DFT results

compound, symmetry, system, theory, remark, result
reaction Mo((CH3)3CN)2(N(CH3)2)2(g) + CH3CH(CH3)OH(g) → Mo(s) + 2 CH3C(CH3)NH(g) + CH3C(CH3)O(g) + 2 CH3NCH2(g) + 2 CH4(g), -, -, rev-vdW-DF2, "this method missed its lab check, putting depositions too far uphill", "ΔE_elec of reaction 2.68 eV; free energy change of the reaction at 200 °C, 1 bar of each gas -1.61 eV; free energy change of the reaction at 300 °C, 1 bar of each gas -2.41 eV; free energy change of the reaction at 400 °C, 1 bar of each gas -3.20 eV"
Ge-I, -, "substitutional gold dopant, at the measured lattice, charge 0, spin 1/2, about Cs symmetry, nucleus: Ge with 3 Ge at 2.41 to 2.47 Å and 1 Au at 2.48 Å, 3.89 Å from the atom with the most spin", PBEsol on HSE06 geometries, "sensitive to the k-mesh; rough, as it's sensitive to the k-mesh; the isotropic part lacks core polarization", isotropic hyperfine coupling A_iso of the ⁷³Ge nucleus 1.39 MHz; ⁷³Ge dipolar hyperfine constant T (A∥ = a_iso + 2T) 0.13 MHz
"single Hf atom adsorbed at an A-type, square-microfaceted step of Cu(111)", -, -, transition-state theory on RPBE with r²SCAN+rVV10's prefactor, "the same calculation in r2SCAN+rVV10 missed its lab check on barriers; the adatom is metastable, as it's lower once it enters or rearranges the surface", hop-over (roll-over) step-descent rate per path at 25 °C 5.1e-05 s⁻¹; hop-over (roll-over) step-descent rate per path at 100 °C 0.11 s⁻¹; hop-over (roll-over) step-descent rate per path at 250 °C 680 s⁻¹; hop-over (roll-over) step-descent rate per path at 400 °C 87000 s⁻¹
TiO2, I4_1/amd, "(001) surface, anatase structure, 19.2 Å slab, relaxed in the 1×1 cell, cut between atomic planes 1.58 Å apart, with O outermost on both sides", r2SCAN meta-GGA, on a k-mesh that may miss the band edges, calculated slab band gap including surface states 2.20 eV
In_Hf defect near the interface between amorphous HfO2 and the amorphous InGaZn4O7 beneath it, -, "6.0 Å from interface 2 in a-HfO2, coordinated by 6 O", HISS, one site in one model; involves a charge at which the stack's own anions bond to each other; the same calculation in HSE06 missed its lab check, U_eff = E(q+1) + E(q−1) − 2E(q) at q = 0 -0.76 eV
Ag(C2H2N3)2⁻ (aq), -, "linear, singlet, ligand bound by 2 ring N; ligand, in any protonation state: 1,2,4-triazole", ωB97M-V/SMD//B3LYP-D4 with no outer waters, -, Wiberg bond index (WBI) for Ag–N(ligand ring) 0.31
Si(100)-(2×1) with H-Si-Si-H surface dimers, -, "reaction Si-H* + Co(iPr-amd)2 → Si-Co(iPr-amd)* + HiPr-amd (ligand exchange on a hydrogen-ended surface; iPr-amd = N,N'-diisopropylacetamidinato), surface cell area 1.18 nm²", r²SCAN+rVV10, crowded by its periodic images, "transition-state interatomic distance of the H–N bond made in the reaction 1.57 Å; transition-state interatomic distance of the Co–Si bond made in the reaction 2.71 Å; R(Si-H) in the transition-state geometry, bond broken 1.73 Å; TS bond length of the shorter of the two Co–N bonds that are cleaved 2.00 Å; TS bond length of the longer of the two Co–N bonds that are cleaved 2.55 Å; lower bound on the imaginary vibrational wavenumber of the transition state 929 cm-1"
amorphous In-Ga-Zn oxide (In:Ga:Zn = 3:1:2), -, "O atom (neighbours Ga at 1.92 Å (which has 5 O), Zn at 2.07 Å (4 O), In at 2.12 Å (4 O), Zn at 2.25 Å (5 O); 3.31 Å from the defect) at an O vacancy (charge 0; the missing O was bonded to 3 In; nearest metals In at 1.9 Å, In at 1.9 Å, In at 2.3 Å, Zn at 3.5 Å and Zn at 3.5 Å), 1 eV broadening, energy scale calibrated to ZnO's measured peak", LAK with a full core hole on r²SCAN geometries, such values missed their lab check; a learned potential made the glass, "O K-edge XANES onset energy at σ = 0.25 Mb 531.28 eV; O K-edge absorption centroid position in the 528–548 eV window 538.20 eV; X-ray absorption peak energy Ep (O K edge, 1st of 4 peaks) 531.7 eV; O K-edge XAS peak position (peak 2 of 4) 535.1 eV; O K-edge XAS peak energy E_peak (3rd of 4) 539.9 eV; O K-edge XANES peak energy (peak 4 of 4) 546.4 eV"
IrCl3(ads) → IrCl2(ads) + Cl(ads) on Ir(111) at a CH3 precoverage of 7.8 nm⁻², -, 1.03 nm² surface supercell, rev-vdW-DF2, -, "d(Ir–Cl) at the transition state for the bond being cleaved 2.81 Å; absolute value of the transition-state imaginary frequency, frozen slab 77 cm-1; q_Bader(ads) at the TS -0.62 e; zero-point vibrational energy correction to the forward reaction barrier -0.03 eV"
PtAl2, Fm-3m, "unsupported 1.08-nm-thick nanosheet with (100) faces, made, 7-layer slab, Al-terminated on both sides", PBEsol on rescaled r²SCAN geometries, not checked against measurements, formation energy per atom relative to the bulk compound at 0 K (chemical potential of excess atoms taken from aluminum metal) 0.287 eV atom⁻¹; surface energy per nominal area at 0 K (excess atoms referenced to Al metal) 1.45 J m⁻²
zincblende Si0.5Ge0.5, -, "germanium vacancy complexed with interstitial oxygen, atomically ordered alloy, net magnetization 1 μB/cell (q = -1), 0 μB/cell (q = -2)", r2SCAN meta-GGA, "the same atoms are lower as another defect; such barriers missed their lab check, and real ones can be far lower", "ΔEb for electron capture, q = -1 (classical, from potential energy curves along the configuration coordinate) 0.00 eV; Marcus barrier for conduction-band electron capture by the -1 charge state 0.00 eV; hole capture barrier from Marcus theory (initial charge state -2) 0.54 eV"
formation of H2O and Ge(OOH)(SiH3)3 from H2O2 and Ge(OH)(SiH3)3 in aqueous solution, -, "1 M undissociated species in pure water, implicit solvent only", LC-ωPBE-D3(BJ)/SMD//B3LYP-D4, checked against only a few measurements, reaction Gibbs energy ΔrG at 25 °C 6.6 kJ mol⁻¹